Calculated properties

With r²SCAN+D3(BJ)+SOC, we obtain for a two-dimensional crystal of Pt<sub>2</sub>Se<sub>3</sub>Te (Pm, monoclinic) (N = 3 layers) (remark: doubtful) a work function Φ of 4.32 eV.
With HSE06 hybrid DFT, we obtain for the (11-20) surface of Ta2NbSiC4 (P3m1) (8.2 Å film) a work function Φ of 4.04 eV.
Calculations on a (110)-oriented surface of MgRh<sub>5</sub>Zn<sub>4</sub> (P4/mmm, tetragonal) (6.4 Å thick film) with HSE06 hybrid DFT yield a work function Φ of 4.70 eV.
Calculations on the (010) surface of AuAg4Al (Cmmm) (12.5 Å film) with WC yield a work function Φ of 4.27 eV.